DFT results

[GGA-PBEsol] N4 Sc2 Sn1 Zn1 [Pm, #6], V_{Sn}×, 32-atom cell, from the pure elements: ΔE_f = 7.10 eV